Calculations on As2Hf6Mn (P-62m) with PET-OMat-S (machine-learned potential) yield a lowest q = 0 optical phonon frequency ν_opt (minus sign if imaginary) of 76.21 cm^-1.

With r2SCAN, we obtain for BiCu2ScSe4 (Fmm2) a volume of 26.0 Å³/atom.

With r2SCAN, we obtain for La5Pb3Zn (P63/mcm) ((0001) plane strained biaxially by -0.8%) an out-of-plane strain normal to (0001) of 0.839 %.

Calculations on SSiU (P4/nmm) ((001) plane strained biaxially by +2.4%) with PBEsol+SOC yield a magnetization M of 0.45 μB/atom.

With GFN1-xTB (tight binding), we obtain for Si2Sn3 (R-3m) ((0001) plane strained biaxially by +1%) a volume of 29.0 Å³/atom.

With PBEsol, we obtain for Mo9Ta2Ti (Immm) a lowest q = 0 optical phonon frequency ν_opt (minus sign if imaginary) of 135.4 cm^-1.

Calculations on C4H10Br2CuN10 (P-1) (pressurized to 2 GPa) with r2SCAN+D3(BJ) yield a lowest q = 0 optical phonon frequency ν_opt (minus sign if imaginary) of 66.04 cm^-1.

With r2SCAN+D3(BJ), we obtain for C20H14N2O2 (P-1) (remark: doubtful: it includes the strain energy of another functional's geometry) a formation energy of -0.13 eV atom⁻¹.

With TASK, we obtain for FeTe (Fm-3m) (remark: not the ground state) a DOS within ~0.2 eV of EF of 1.686 states/eV per atom, a mean Fermi velocity ⟨vF⟩ of 2.233 10⁵ m/s, a spin polarization near EF of -78.46 % and a maximum local spin moment of 3.390 μB. In experiments on FeTe (P4/nmm), the ordered moment is 2.3 μB (for Fe, approximate).

Calculations on FeN4Ru (P21212) with PET-OMat-S (machine-learned potential) yield a volume of 8.4 Å³/atom.

With PBEsol+D3, we obtain for Ga2Se2Te (I41md) ((001) in-plane biaxial strain of +1.5%, no out-of-plane cell relaxation) (remark: doubtful: the result may owe much to the strain of another method's geometry) a computed lowest direct bandgap of 1.600 eV.

Calculations on Co4ZnGa3 (P4/mmm) with HSE06 yield a B0 of 194 GPa.

With LDA, we obtain for C2MoNb (P-6) (remark: doubtful: it includes the strain energy of another functional's geometry) a total energy with respect to the P-62m-ordered phase of -4.264 meV atom⁻¹.

Calculations on Ga6MnNi5 (Immm) ((001) plane strained biaxially by +1%) with PBEsol (remark: not the ground state) yield a DOS within ~0.4 eV of EF of 0.564 states/eV per atom, a spin polarization near EF of -5.12 %, a maximum local spin moment of 1.966 μB, a strain energy of 1.684 meV atom⁻¹ and a half-trace of the in-plane stress tensor (compression negative) of 2.244 GPa.

With r2SCAN, we obtain for SrGeF6 (R-3) an electron effective mass of 0.64 m_e.

With DD-RSH-CAM, we obtain for CdHfO3 (R-3) a computed lowest direct bandgap of 5.891 eV.